First-principles data

r2SCAN gives orthorhombic PtTa (space group #63) a crystal density of 18.82 g/cm^3, an average nearest-neighbor distance of 2.725 Å, a lattice parameter a of 2.801 Å, a unit-cell edge length b of 10.38 Å, a lattice parameter c of 4.566 Å and a closest interatomic contact involving platinum of 2.725 Å.
r2SCAN gives tetragonal Ag₄Pd₂Y (space group #139) a crystal density of 9.512 g/cm^3, an average nearest-neighbor distance of 2.746 Å, a lattice parameter a of 6.896 Å, a lattice parameter c of 5.383 Å and an avg. NN distance at the Y site (4 neighbors) of 2.952 Å.